Calculated properties

Calculations on Hf2TiS6 [C2/m] with an optimally tuned hybrid (PBE-based) yield a SR exact-exchange weight from optimal tuning of 25.4 % and a ⟨r²⟩ − ⟨r⟩² of the Wannier function used for tuning of 2.43 Å². Calculations on tetragonal Ba2GeSb4S10 [P42/mbc] with an optimally tuned hybrid (PBE-based) yield a SR exact-exchange weight from optimal tuning of 24.5 % and a ⟨r²⟩ − ⟨r⟩² of the Wannier function used for tuning of 2.34 Å². Calculations on rhombohedral TlCu3In6SiTe13 [R3] with an optimally tuned hybrid (PBE-based) yield a SR exact-exchange weight from optimal tuning of 27.0 % and a ⟨r²⟩ − ⟨r⟩² of the Wannier function used for tuning of 3.26 Å². With an optimally tuned hybrid (PBE-based), we obtain for LiZrRhSn [F-43m] a SR exact-exchange weight from optimal tuning of 12.5 % and a ⟨r²⟩ − ⟨r⟩² of the Wannier function used for tuning of 5.87 Å². With an optimally tuned hybrid (PBE-based), we obtain for orthorhombic CsZnAuTe2 [Cmme] a SR exact-exchange weight from optimal tuning of 33.0 % and a ⟨r²⟩ − ⟨r⟩² of the Wannier function used for tuning of 3.39 Å². Calculations on triclinic ZnIn3AsSe4 [P1] with an optimally tuned hybrid (PBE-based) yield a SR exact-exchange weight from optimal tuning of 30.4 % and a ⟨r²⟩ − ⟨r⟩² of the Wannier function used for tuning of 2.65 Å². Calculations on orthorhombic CuMg2AlS4 [Pmn21] with an optimally tuned hybrid (PBE-based) yield a SR exact-exchange weight from optimal tuning of 27.1 % and a ⟨r²⟩ − ⟨r⟩² of the Wannier function used for tuning of 4.47 Å². Calculations on monoclinic ordered PdI1.5Br0.5 [P21] with an optimally tuned hybrid (PBE-based) yield a SR exact-exchange weight from optimal tuning of 35.4 % and a ⟨r²⟩ − ⟨r⟩² of the Wannier function used for tuning of 2.32 Å².